Simulation summary

We ran r2SCAN+U on CaFeSiO5 (C2/c, no. 15) and found that its average Bader charge of Ca is 1.64 e, its average Bader charge of Fe is 2.04 e, its average Bader charge of Si is 3.30 e and its average Bader charge of O is -1.40 e.
When TiCuZnSn (Pmmm, no. 47) is calculated with DFT (r2SCAN), the reflectivity at 450 nm is 43 %, the reflectivity at 550 nm is 48 %, the reflectivity at 633 nm is 48 % and the reflectivity at 650 nm is 48 %.
When Zn2Ga2Sn (I4/mmm, no. 139) is calculated with DFT (r2SCAN), the C11 is 90.8 GPa, the C12 is 50.9 GPa, the C13 is 43.8 GPa, the C33 is 121 GPa, the C44 is 14.8 GPa and the C66 is 12.8 GPa.
When Ca2PN3 (Cmce) is calculated with DFT (r2SCAN), the mean Bader basin volume V_Bader of Ca is 11.9 Å3, the mean Bader basin volume V_Bader of P is 3.6 Å3 and the mean Bader basin volume V_Bader of N is 15.9 Å3.
We ran DFT (r2SCAN) on BaCu2Zn (R-3m, no. 166) and found that its Ba 5d PDOS at E_F (states/eV/Ba atom) is 1.03, its Cu 3d PDOS at E_F (states/eV/Cu atom) is 0.099 and its Zn 3d PDOS at E_F (states/eV/Zn atom) is 0.009.
We ran DFT (r2SCAN) on MgTaRhIr (I-4m2, no. 119) and found that its tantalum 5d occupation number per atom is 3.9, its Ta 5d-band center vs. E_F (occupied states) is -3.67 eV, its rhodium 4d occupation number per atom is 8.4, its Rh 4d-band center vs. E_F (occupied states) is -3.35 eV, its iridium 5d occupation number per atom is 8.1 and its Ir 5d-band center vs. E_F (occupied states) is -3.63 eV.
When RbCuGa2Cl8 (P-3, no. 147) is calculated with r2SCAN+rVV10 shifted to the HSE06 gap, the long-wavelength limit of the optical refractive index n_∞ is 1.77, the ion-clamped dielectric constant is 3.13, the real part of the complex refractive index at 589 nm is 1.80, the long-wavelength Δn is 0.014, the Δn(589 nm) is 0.016 and the Abbe coefficient is 34.
When FrPN2 (C2/c, no. 15) is calculated with DFT (r2SCAN), the energy offset between the first and second valence bands is 1.24 eV.
We ran DFT (r2SCAN) on Co2Si (Pbcm) and found that its theoretical density is 7.42 g/cm3. Experimentally, Co2Si (Pnma) has a density of 7.28 g/cm³ (273 K).
When Nb4W5Mo (P4/mmm, no. 123) is calculated with DFT (r2SCAN), the C11 is 425 GPa, the C12 is 172 GPa, the C13 is 168 GPa, the C33 is 424 GPa, the C44 is 80.0 GPa and the C66 is 77.0 GPa.
When LaY2SnN (P4/mmm, no. 123) is calculated with DFT (r2SCAN), the reflection dip wavelength λ_dip is 630 nm and the reflectance at the dip is 29 %.
When C4H3O2N2I (P21, no. 4) is calculated with r2SCAN+rVV10, the nitrogen 2p occupation number per atom is 3.5, the band center ε_2p − E_VBM of occupied N states is -6.03 eV, the iodine 5p occupation number per atom is 4.9 and the band center ε_5p − E_VBM of occupied I states is -1.69 eV.
We ran r2SCAN+rVV10 on C6H6LiNO4 (P21/c, no. 14) and found that its elastic shear modulus is 8.7 GPa, its Young's modulus (Y) is 23.5 GPa, its Poisson's coefficient ν is 0.34, its theoretical density is 1.62 g/cm3, its bulk modulus under hydrostatic loading is 22.7 GPa and its universal elastic anisotropy (A_U) is 1.3.
We ran r2SCAN+rVV10 on K2UNp2S6 (C2/m, no. 12) and found that its density of states effective mass for electrons is 3.5 mₑ, its conduction-band effective DOS at 300 K is 1.6e+20 cm^-3, its energy offset of the next same-spin conduction band is 0.16 eV, its separation between the spin-up and spin-down conduction band minima is 0.81 eV, its hole eff. mass is 7.6 mₑ and its m_dh* is 8.4 mₑ.
We ran r2SCAN+U shifted to the HSE06 gap on TaVO4 (C2/m, no. 12) and found that its index of refraction at 5° to the a-axis for a wavelength of 589 nm is 2.04, its refractive index at 589 nm for light polarized at 5° to b is 2.08 and its index of refraction at 589 nm for light polarized perpendicular to the ab-plane is 2.18.
We ran DFT (r2SCAN) on CaAl2O4 (P21/c) and found that its C46 is 8.9 GPa.